We ran SOGGA on the (101) surface plane of tetragonal YV2Al4 (I4/mmm) (4.1 Å film) and found that its workfunction is 4.58 eV.